O_i near the a-Al2O3/a-InGaZn4O7 interface, 0.1 Å into the amorphous Al2O3 from interface 1, bonded to 2 O in charge +2 and to 2 Al + 3 Zn in charge -2, E_F at the VBM of amorphous InGaZn4O7, vs. O2 molecules | hybrid DFT (HSE06) (remark: one site in one model; its depth differs with its charge; not checked against measurements) | defect formation energy in charge state +1 0.67 eV
2D MoS2 monolayer with one top S in 16 removed, etch step SF4(g) → F (on 3 Mo) + SF3 (near the surface, with no covalent bond to it) (SF4 breaking its S-F bond), in-plane cell area of 1.40 nm² | RPBE//r2SCAN+rVV10 (remark: not checked against measurements; the path was followed in a higher electronic state) | ΔE (separated reactants → product) 0.12 eV
oxygen-deficient ZrO2 in the antipolar Pbca phase, with 3.12% of oxygen sites empty and no charge compensation, Zr32O62 supercell in its lowest-energy orientation, clamped to the 0% biaxially strained (111) plane of the polar phase | HSE06 on r2SCAN+rVV10 geometries (remark: not checked against measurements) | film energy relative to the polar orthorhombic phase (Pca2_1) film -9.2 meV per formula unit
carbon dangling bond (three silicon neighbors) with added sulfur near the interface between SiO2 and the polar faces of 4H-SiC, at a depth of 0.9 Å in 4H-SiC, measured from interface 2 between its C face (000-1) and SiO2 | HISS (remark: one site in one model; shallow levels aren't counted; a lower structure may be missing; its depth differs with its charge) | stable charge state at the VBM of 4H-SiC 1 e | stable charge state at the CBM of 4H-SiC -1 e
Ga2O3 with an amorphous structure, O atom (bonded to 3 Ga at 1.84 to 1.87 Å), pristine, quenched model 8 | DFT (r2SCAN) (remark: such values missed their lab check; a learned potential made the glass) | ¹⁷O quadrupolar coupling constant C_Q 4.00 MHz | quadrupolar asymmetry parameter η_Q 0.21
O diffusion along the Σ9 (111)/(-1-15)[1-10] asymmetric tilt grain boundary in fcc Cu | DFT (r2SCAN) (remark: this method missed its lab check) | Q = E_f + E_m along [1-10] (E_f = 0 if no defect must form) 0.21 eV | Q = E_f + E_m along [11-2] (E_f = 0 if no defect must form) 1.54 eV | minimum activation energy over directions, referenced to bulk diffusion -0.38 eV | activation energy in the easiest direction minus the bulk value, plus the segregation energy -1.21 eV
wet-etch step in which aqueous F⁻ breaks the Ge-Si bond of the SiGe cluster model Ge(SiH3)(OH)F-SiH3, extra explicit waters: 3, etchant: 1 M, mechanism: associative | r2SCAN-D4/SMD//B3LYP-D4 (remark: this method missed its lab check; B3LYP-D4 and ωB97M-V disagree, so the saddle may be misplaced; ωB97M-V's barriers for Ge and SiGe are far above those from measured etch rates) | Gibbs energy of activation at 25 °C taken as the largest increase from the reactants or any preceding minimum 127.0 kJ/mol | log10(k_Eyring/s⁻¹) per bond at 25 °C with 1 mol/L etchant -9.5
Au_4 cluster on a 1T-PtSe2 monolayer, no reaction with the surface | HSE06+D3(BJ)//r2SCAN+rVV10 (remark: the same calculation in r2SCAN+rVV10 missed its lab check) | heaped or upright minus flat-lying energy difference -0.34 eV
atomic Al adsorbed on Al/Co-terminated CoAl(110) precovered with 7.7 Al(CH3) per nm², A = 0.91 nm² | RPBE//rev-vdW-DF2 (remark: the same calculation in rev-vdW-DF2 missed its lab check on clean surfaces) | formation energy relative to the Al bulk phase 0.50 eV | shift in adsorption energy vs. the clean surface (positive if weaker) 0.84 eV
GaN(0001), with three Cl for every four top Ga atoms, one impact of a neutral 35 eV Ar atom, incident along the normal, aimed at a point 0.1 Å from the highest atom, which is Cl, on a line that passes 0.13 Å from Cl 2.1 Å above the top and 0.40 Å from Ga at the top, slab at 0 K | DFT (r2SCAN) (remark: not checked against measurements; one trajectory, not a mean; too near zero to tell its sign) | energy of the relaxed post-impact slab and all outgoing species at rest, relative to the initial slab plus the isolated projectile 0.00 eV
amorphous In-Ga-Zn oxide (In:Ga:Zn = 2:1:1), O atom (bonded to 2 In, 1 Ga and 1 Zn; 3.98 Å from the defect) at an O vacancy holding one H (charge +1; as H on metal; the missing O was bonded to 1 In and 2 Ga; nearest metals Ga at 1.7 Å, Ga at 2.2 Å, In at 2.3 Å, In at 3.0 Å and Zn at 3.4 Å) | HSE06 on r2SCAN geometries (remark: such values missed their lab check; a learned potential made the glass) | ¹⁷O quadrupolar coupling constant C_Q -3.62 MHz
solid Os(C7H7O)(C5H5) (C7H7O has SMILES CC([O-])=C1C=CC=C1), hypothetical P21/c molecular crystal with 4 formula units in the primitive cell, packing taken from the Ru analog | rev-vdW-DF2 (remark: this method missed its lab check on differences between like compounds; melting and decomposition are ignored; this method overstates metal-organics' vapor pressures, on average over tenfold; this functional's sublimation energies depend on the pseudopotentials) | log10 of the vapor pressure in Pa at 25 °C -2.7 | log10 of the vapor pressure in Pa at 75 °C 0.1 | log10 of the vapor pressure in Pa at 125 °C 2.1 | log10 of the vapor pressure in Pa at 175 °C 3.7 | T_subl at p_sat = 1 Torr 398 K
CH3OH* → CH3O* + H* on acac-precovered Rh(211) (1.7 acac/nm²), 1.78 nm² cell, acac: acetylacetonate | harmonic transition-state theory on r2SCAN+rVV10//rev-vdW-DF2 (remark: the same calculation in rev-vdW-DF2 missed its lab check on clean surfaces' barriers; the barrier may be too high, as the path starts above the reactants' lowest state; any barrier to entering the layer is left out; the slab's lower magnetic state isn't used) | common logarithm of the reaction probability per surface collision from the gas phase at 300 °C, layer blocking not included 0.0
protolytic elimination of CH4 from AlH(CH3)(OH) + H2O to form AlH(OH)2 in the gas phase | transition-state theory with Eckart tunneling on ωB97M-V//ωB97X-D3(BJ) (remark: this method missed its lab check on rates; overstated, as the saddle lies below the reactants) | decadic logarithm of the fraction of reactive collisions in the infinite-pressure limit at 100 °C -3.9 | decadic logarithm of the fraction of reactive collisions in the infinite-pressure limit at 200 °C -4.0 | decadic logarithm of the fraction of reactive collisions in the infinite-pressure limit at 300 °C -4.0 | decadic logarithm of the fraction of reactive collisions in the infinite-pressure limit at 400 °C -4.0
baddeleyite-type HfO2, H_i–Ti_Hf, M_tot = 1 μ_B at q = -2, M_tot = 2 μ_B at q = -3 | hybrid DFT (HSE06) (remark: the pair isn't bound at some charges; such values missed their lab check) | lattice relaxation energy in charge state -2, starting from the relaxed structure of charge state -3 0.99 eV | electron–phonon coupling strength (Huang–Rhys factor) in charge state -2, from the geometry of charge state -3 18 | effective harmonic phonon energy of the q = -2 potential energy curve in the -2/-3 configuration coordinate diagram 49 meV | effective harmonic phonon energy of the q = -3 potential energy curve in the -2/-3 configuration coordinate diagram 45 meV
amorphous indium gallium zinc oxide with an atomic ratio of In:Ga:Zn = 1:4:1, Zn atom (neighbours O at 1.93, 1.98 and 2.00 Å; H at 1.70 Å; nearest metal Ga at 2.98 Å; 1.7 Å from the defect) at an O vacancy holding one H (charge -1; as H on metal; the missing O was bonded to 2 Ga and 1 Zn; nearest metals Ga at 1.3 Å, Ga at 1.7 Å, Zn at 2.1 Å, Ga at 3.0 Å and Ga at 3.5 Å) | r2SCAN ΔSCF (remark: not checked against measurements; a learned potential made the glass; metals trap two of the electrons, and in HSE06 such forms are almost never as stable as charge +1; without the cell's charged background, about 0.2 eV higher per unit of positive charge) | core-electron binding energy shift ΔCEBE of Zn 2p from the Zn mean in the defect-free film 0.22 eV
Ti(0001) (clean surface), surface Ti atom (bonded to 2 H and 9 Ti, and to C and N of the adsorbate; 0.3 Å above the adsorbate-free surface's top heavy atom; one of 2 alike) beside reacted SiMe3(NHSiMe3) (split into C6H12NSi2 (on Ti) and 7 × H (on Ti)), 0.84 nm⁻² coverage | r2SCAN ΔSCF on r2SCAN+rVV10 geometries (remark: its lab check passed, but had no case like this; other products may be lower) | Ti 2p3/2 binding energy (referenced to the Fermi level, calibrated to one measured line) 454.10 eV | ΔBE(Ti 2p3/2) vs. the substrate peak 0.38 eV | initial-state component of the Ti 2p3/2 binding energy shift with respect to the substrate line 0.48 eV | final-state component of the Ti 2p3/2 CLS (referenced to the substrate line) -0.10 eV
alpha-Al2O3, O_i–Y_Al, charge 0, atom: Y with 7 O at 2.08 to 2.36 Å, part of the defect | r2SCAN ΔSCF (remark: such values missed their lab check, which had only other elements) | Y 3d core-level shift with respect to Y_Al in the 0 charge state -0.15 eV | initial-state contribution to the Y 3d core-level shift relative to substitutional Y on the Al site in charge state 0 -0.14 eV | core-hole screening contribution to the Y 3d binding-energy shift with respect to substitutional Y_Al with charge 0 -0.01 eV
h-La2O3(0001), bare, etch step *OH + *OH → *O + H2O(g) (H2O forming from OH and a neighbouring OH; once the site has reacted with 2 HCl), in-plane cell area of 1.20 nm² | RPBE//r2SCAN+rVV10 (remark: not checked against measurements; other bonds change too) | desorption energy E_des of the volatile product 0.31 eV
amorphous indium gallium zinc oxide with an atomic ratio of In:Ga:Zn = 5:1:3, O atom (bonded to 4 In and 1 Zn; 3.16 Å from the defect) at an O vacancy holding two H (charge +2; as one H on metal and a hydroxyl; the missing O was bonded to 2 In and 2 Zn; nearest metals In at 1.9 Å, Zn at 2.1 Å, Zn at 2.2 Å, In at 2.6 Å and Zn at 3.7 Å) | HSE06 on r2SCAN geometries (remark: such values missed their lab check; a learned potential made the glass) | ¹⁷O quadrupolar coupling constant C_Q -2.07 MHz
bare Ta(110), reaction NH3 → NH2* + H* (dissociative adsorption), 1.23 nm² cell | transition-state theory on r2SCAN+rVV10 (remark: this method missed its lab check on barriers) | log10 of the rate constant in s⁻¹ from the adsorbed state at 100 °C 6.5 | log10 of the rate constant in s⁻¹ from the adsorbed state at 200 °C 7.7 | log10 of the rate constant in s⁻¹ from the adsorbed state at 300 °C 8.5 | log10 of the rate constant in s⁻¹ from the adsorbed state at 400 °C 9.0
HF/β-Si3N4(0001) (reconstructed, initially bare, HF coverage 9.3 nm⁻²), cell area 1.50 nm² | r2SCAN+rVV10 (remark: a rebuilt layer, which a real surface needn't reach; from a provisional projection) | ⟨ICOHP⟩ of H–N bonds, added H bound to 1 N -8.86 eV | average H–N ICOBI of added H atoms coordinated to 1 N 0.84
α-cristobalite SiO2(101) slab with 4.9 single Si–OH groups per square nanometer of surface, reaction O-SiHCl2* + N2O → O-SiCl2(OH)* + N2 (oxidant's insertion; following O-H* + SiHCl3 → O-SiHCl2* + HCl; the grafted Si is bonded to one O of the surface), simulation cell of area 1.63 nm² | rev-vdW-DF2//r2SCAN+rVV10 (remark: not checked against measurements) | adsorption energy prior to reaction (negative values indicate binding) -0.23 eV | ΔE from infinitely separated reactants to infinitely separated products -3.52 eV | reaction energy at the best site found, after byproduct desorption and relative to the separated reactants -3.90 eV | E(adsorbed products before desorption) − E(separated reactants) -3.63 eV | E_des of the gas-phase product 0.11 eV
zinc-blende ZnTe, N_Te center, defects of charge -1 at 1 × 10²⁰ cm⁻³, no scattering by free electrons or holes | r2SCAN + T-matrix and Boltzmann transport (remark: this method missed its lab check on dopants that give free carriers) | average mass-only phonon-defect scattering rate at 0.5 THz 0.065 ns⁻¹ | average mass-only phonon-defect scattering rate at 1 THz 1.1 ns⁻¹ | average mass-only phonon-defect scattering rate at 1.5 THz 8.2 ns⁻¹ | average mass-only phonon-defect scattering rate at 2 THz 31 ns⁻¹